Simulation summary

Formula	System	Method	Remark	Oxygen-17 quadrupolar coupling C_Q [MHz]
amorphous InGaZnO₄	O atom (bonded to 3 Ga and 1 Zn at 1.91 to 2.06 Å), defect-free, quenched sample 2	LAK on r²SCAN geometries	such values missed their lab check; a learned potential made the glass	-2.74